Simulation summary

[OFR2] hR6-calcium disilicide, Ca-site Na, 1 of 8 replaced: electronic DOS in a window of about ±0.4 eV centered on the Fermi energy = 0.133 states/eV per atom
[r²SCAN] Ag-Al compound Ag5Al3 [P-4m2]: electronic DOS in a window of about ±0.4 eV centered on the Fermi energy = 0.248 states/eV per atom
[r²SCAN] Y5ZrN6 [C2/m], O substituting for N (site 1 of 2), 1 in 18: electronic DOS in a window of about ±0.4 eV centered on the Fermi energy = 0.153 states/eV per atom
[HSE] HfIr6Ga5 [Immm], neutral Ir-on-Ga antisite (next to 4 Ga, 2 Hf and 8 Ir), 24-atom cell: electronic DOS in a window of about ±0.4 eV centered on the Fermi energy = 0.246 states/eV per atom
[r²SCAN] Sr-Pt-Cu-Al compound SrPtCuAl5 [Imm2], neutral Al antisite on the Pt site, cell size N_atoms = 32: electronic DOS in a window of about ±0.4 eV centered on the Fermi energy = 0.256 states/eV per atom
[BEEF-vdW] La-Ru-Ga compound LaRu2Ga2 [I4/mmm]: electronic DOS in a window of about ±0.4 eV centered on the Fermi energy = 0.781 states/eV per atom
[HSE12] HfTa2Cr8Al [P3m1], Nb substituting for Ta (next to 12 Cr, 3 Hf and 1 Ta), 1 in 6: electronic DOS in a window of about ±0.4 eV centered on the Fermi energy = 0.399 states/eV per atom
[HSE] Ca-Mg-In compound CaMgIn [P31m]: electronic DOS in a window of about ±0.4 eV centered on the Fermi energy = 0.474 states/eV per atom
[OFR2] zirconium titanium vanadium nitride (Zr2Ti2VN5) [R-3m], Zr-site Hf, 1 of 8 replaced (remark: doubtful: the cells may differ in a second way, such as a distortion that only some of them made, so their differences needn't come from the stated change): electronic DOS in a window of about ±0.4 eV centered on the Fermi energy = 0.456 states/eV per atom
[HSE] antiperovskite Sc3InN [Pm-3m], In-site Ge, 1 of 7 replaced: electronic DOS in a window of about ±0.4 eV centered on the Fermi energy = 0.402 states/eV per atom
[GGA-PBEsol] titanium vanadium silicide (Ti9VSi6) [P312], neutral Ti-site vacancy (site 1 of 4), cell size N_atoms = 32: electronic DOS in a window of about ±0.4 eV centered on the Fermi energy = 0.735 states/eV per atom, degree of spin polarisation around E_F = -0.38 %, total spin magnetic moment of the cell = 0.316 Bohr magnetons, highest spin moment of any atom = 0.136 Bohr magnetons
[r²SCAN] barium silver bismuth antimonide (Ba2Ag4Bi3Sb) [P-4m2]: electronic DOS in a window of about ±0.4 eV centered on the Fermi energy = 0.359 states/eV per atom
[HSE] ordered BaIn0.5Ga1.5Ge2 [P-4m2]: electronic DOS in a window of about ±0.4 eV centered on the Fermi energy = 0.294 states/eV per atom
[GGA-PBEsol] Sc4Rh2PtGa [R-3m], Sn substituting for Ga, 1 in 4: electronic DOS in a window of about ±0.4 eV centered on the Fermi energy = 0.571 states/eV per atom
[MS-B86bl] palladium platinum boride (PdPt5B4) [C2]: electronic DOS in a window of about ±0.4 eV centered on the Fermi energy = 0.145 states/eV per atom, energy of mixing ΔE_mix (reference states: Pt3B2 and Pd3B2, both in space group R-3c) = -8.326 meV/atom
[AM05] Nb-Au compound NbAu2 [P6/mmm], Au-site Pt, 8.33% Pt doping: electronic DOS in a window of about ±0.4 eV centered on the Fermi energy = 0.330 states/eV per atom
[r2SCAN+D3(BJ)] Ta4MoS3Se7 [Cm], S-site N (site 1 of 3), 1 of 9 replaced: electronic DOS in a window of about ±0.4 eV centered on the Fermi energy = 0.473 states/eV per atom
[HSE] titanium selenide (Ti5Se4) [I4/m], Ti-site Na (7-fold site), 6.67% Na doping: electronic DOS in a window of about ±0.4 eV centered on the Fermi energy = 0.520 states/eV per atom
[r2SCAN+D3(BJ)-ATM] strontium palladium bismuth antimonide (Sr3Pd4Bi2Sb2) [P-3m1]: electronic DOS in a window of about ±0.4 eV centered on the Fermi energy = 0.318 states/eV per atom
[r2SCAN+D3(BJ)-ATM] scandium bismuth oxide (Sc2BiO) [P4/nmm], neutral O-site vacancy, cell size N_atoms = 32: electronic DOS in a window of about ±0.4 eV centered on the Fermi energy = 0.467 states/eV per atom
[MS0] La-Y-Hf compound La7YHf6 [Amm2]: electronic DOS in a window of about ±0.4 eV centered on the Fermi energy = 1.266 states/eV per atom, energy of mixing ΔE_mix (reference states: Y4Hf3 and La4Hf3, both in space group I4/mmm) = -0.813 meV/atom
[HSE] Ti-Ir-Pd compound Ti6IrPd [Pm-3], Ir-site Cu, 1 of 4 replaced: electronic DOS in a window of about ±0.4 eV centered on the Fermi energy = 0.900 states/eV per atom
[HSE] hafnium ruthenium carbide (HfRu3C) [Pm-3m], neutral Ru-site vacancy, cell size N_atoms = 40: electronic DOS in a window of about ±0.4 eV centered on the Fermi energy = 0.216 states/eV per atom
[r²SCAN] magnesium thallium cobalt fluoride (MgTl2CoF6) [Fm-3m], Co-site Ga, 1 of 4 replaced: electronic DOS in a window of about ±0.4 eV centered on the Fermi energy = 0.253 states/eV per atom, degree of spin polarisation around E_F = -100 %, total spin magnetic moment of the cell = 8 Bohr magnetons, highest spin moment of any atom = 2.463 Bohr magnetons
[GGA-PBEsol] Ga4N3As [Pmn21], neutral Ga vacancy (site 1 of 4), 32-atom cell: electronic DOS in a window of about ±0.4 eV centered on the Fermi energy = 0.213 states/eV per atom
[HSE] Mg-Ag compound Mg4Ag3 [R-3], neutral Ag-site vacancy, cell size N_atoms = 28 (remark: doubtful): electronic DOS in a window of about ±0.4 eV centered on the Fermi energy = 0.293 states/eV per atom
[GGA-PBEsol] Mg-Au-Cu-Al compound MgAu4CuAl2 [R-3m] (remark: doubtful): electronic DOS in a window of about ±0.4 eV centered on the Fermi energy = 0.256 states/eV per atom
[r²SCAN] BiSb5Te8 [Immm]: electronic DOS in a window of about ±0.4 eV centered on the Fermi energy = 0.363 states/eV per atom, energy of mixing ΔE_mix (reference states: Bi3Te4 and Sb3Te4, both in space group Cmmm) = -4.783 meV/atom
[rev-vdW-DF2] Ti-Ru-Al compound TiRu4Al3 [I4/mmm], neutral Ti-site vacancy, cell size N_atoms = 32: electronic DOS in a window of about ±0.4 eV centered on the Fermi energy = 0.854 states/eV per atom
[optPBE-vdW] MoCoPt14 [P4/mmm], neutral Co-on-Pt antisite (site 2 of 5), 32-atom cell: electronic DOS in a window of about ±0.4 eV centered on the Fermi energy = 1.280 states/eV per atom, degree of spin polarisation around E_F = -16.09 %, total spin magnetic moment of the cell = 9.11 Bohr magnetons, highest spin moment of any atom = 2.027 Bohr magnetons
[HSE03] V-Pd compound VPd3 [Pm-3m], Pd-site Cd, 1 of 24 replaced (remark: not the ground state): electronic DOS in a window of about ±0.4 eV centered on the Fermi energy = 0.405 states/eV per atom, degree of spin polarisation around E_F = 26.44 %, highest spin moment of any atom = 2.059 Bohr magnetons
[GGA-PBEsol] Nb2AlC MAX phase [P63/mmc], Al-site Cd, 12.5% Cd doping: electronic DOS in a window of about ±0.4 eV centered on the Fermi energy = 0.383 states/eV per atom